[DFT (PBEsol)] B2Cd5O14P2Zn (P1) (remark: doubtful): harmonic average of the effective mass of holes over crystal directions = 2.536 m₀
[HSE12] Al2ScSi (I-4m2), Pb_Si defect, 20% Pb: electronic DOS in a window of about ±0.4 eV centered on the Fermi energy = 0.286 states/eV per atom
[SG4] Ba2BiHgSb(1 0 0) surface (Cmc21), 7.4 Å film (remark: doubtful: it includes the strain energy of another functional's geometry): surface energy γ = 0.59 J/m2
[r2SCAN meta-GGA] Ba3Pt4Sn4 (I-42m), La_Ba defect, 1 in 9: unit cell dimension a = 8.509 Å, lattice constant c = 8.268 Å, average bond length at the dopant site (8 nearest neighbors) = 3.301 Å, relative change in volume per atom = -0.930 %